[PBE] ordered Rb0.75Cs0.25Cl0.75I0.25 (Pm-3m), under uniaxial strain of -2% in the [110] direction: mean electron effective mass = 0.41 m_e
[PBEsol] Al2Mg (Fd-3m), +1.5% (001) biaxial strain: volume = 18.8 Å³/atom
[r2SCAN] Ga4NP2Sb (P-4m2): formation energy = -0.23 eV/atom
[PW91] WInO3 (Pm-3m), relaxed from R-3c (remark: doubtful: it includes the strain energy of another functional's geometry): energy relative to the Pm-3m structure = -1.80 meV/atom
[PBE] ordered In0.5Al0.125Ga0.375P0.75As0.25 (Pm), -0.8% (001) biaxial strain: longest distance from Ga to its first shell of neighbours = 2.458 Å, strain normal to the (001) plane = 0.397 %
[PBE] CdPbCs2Br6 (P4/mmm): hole mass (harmonic mean over directions) = 0.214 m_e
[PBE] PtCr4Si (Pccm): largest spin moment on one atom = 1.190 μB
[PBEsol] AuCu3-type Pd3La: longitudinal speed of sound in a polycrystal = 4.364 km/s, transverse speed of sound in a polycrystal = 2.243 km/s, elastic Debye temperature = 286.1 K
[PBEsol] PtMnTe2 (Pmma), under uniaxial strain of +1% in the [100] direction: net magnetic moment = 0.82 μB/atom
[MACE-MPA-0 (machine-learned potential)] AlSc6YN8 (Pmm2), under +4.5% shear between [001] and [100]: energy relative to the unstrained cell = 8.622 meV/atom, shear stress = 5.345 GPa
[LDA] cubic perovskite rubidium magnesium fluoride (Pm-3m): volume = 12.6 Å³/atom
[GW (G0W0 from PBE)] CaMgAsI (Pmm2): calculated band gap = 2.02 eV